First-principles data

| formula | space group | case | functional | formation energy from the elements [eV per atom] |
|---|---|---|---|---|
| B82-Zr2Al | P63/mmc | - | PBEsol | -0.37 |
| tetragonal AgInS₂ | - | - | r2SCAN+rVV10 | -0.55 |
| ReTcB4 | Pmma | - | r2SCAN | -0.47 |
| La₂Th₃BSb₃ | P6₃/mcm, #193 | - | r2SCAN | -0.97 |
| SrLu₂H₄O₂ | I4/mmm, #139 | - | r2SCAN | -1.79 |
| NH₄In₈(PH₄)I₁₀ | P1, #1 | - | r2SCAN+rVV10 | -0.40 |
| Ti3MoC4 | I4/mmm | - | r2SCAN | -0.77 |
| Sr4Bi3I | Pm-3m | - | r2SCAN+rVV10 | -1.13 |
| Hf₃Al₃C₅ | P6₃/mmc, #194 | - | r2SCAN | -0.71 |
| LiSrAl₃ | I4̄m2, #119 | - | LDA | -0.21 |
| Hg₂Si₃S₈ | P4̄, #81 | - | r2SCAN+rVV10 | -0.57 |
| Nd₂Zn₆SnGe₂ | Amm2, #38 | - | r2SCAN | -0.44 |
| Ag₂NiGa₂Te₅ | Cm, #8 | - | HSE06 | -0.34 |
| BaRu₃O₆ | Cmcm, #63 | - | r2SCAN | -1.46 |
| V₂WO₆ | Pbcn, #60 | - | r2SCAN+U | -2.40 |
| Cu₃ZrTeI₅ | P3₁, #144 | - | r2SCAN+rVV10 | -0.54 |
| BaCa₄Se₅ | R3̄m, #166 | - | r2SCAN | -2.31 |
| MgBe2P2 | P-3m1 | - | r2SCAN | -0.57 |
| AlTiBO5 | P21/c | no spin | r2SCAN+U | -3.13 |
| Nb₄C₃S | P6₃/mmc, #194 | - | r2SCAN | -0.78 |
| Ca₂PdSi | P2₁/m, #11 | - | r2SCAN | -0.67 |
| Ag₂GeO₃ | P2₁2₁2₁, #19 | - | r2SCAN | -0.98 |
| KMgSb | P4/nmm, #129 | - | r2SCAN+rVV10 | -0.74 |
| Hf₃GaN | Cmcm, #63 | - | PBEsol | -1.11 |